DFT results

Crystal; Symmetry; Theory; Average volume per atom [A^3/atom]
Au2RuO5; Pbam; r2SCAN; 13.8
NiMoO3; C2; r2SCAN+U; 10.9
Cs2TlGaO4; I-4; r2SCAN+rVV10; 19.4
Au1 Mn1 Si2; Pmma, No. 51; r2SCAN; 18.3
Cu2 Si1 Y1; I4/mmm, No. 139; r2SCAN; 17.3
Co1 Mn2 O5; P-1, No. 2; r2SCAN+U; 10.1
Hg1 K2 Te2; I-42d, No. 122; r2SCAN+rVV10; 36.3
Mo3TcN4; P63mc; r2SCAN; 10.0
Bi4IrO9; R3; r2SCAN; 14.0
Cr1 O6 Sn2; Pmn2₁, No. 31; r2SCAN+U+rVV10; 11.1
B20 manganese monogermanide; -; PBEsol; 12.8
Ge3 Ir4; P2₁/m, No. 11; r2SCAN; 15.6
Li2Rh; Fm-3m; r2SCAN; 15.8
B1 Ir2 Li1; P4/mmm, No. 123; r2SCAN; 12.1
F4 Ir1 O1; P-1, No. 2; r2SCAN; 14.5
Cr1 Fe1 La1 Mn1 N4; P1, No. 1; r2SCAN; 12.7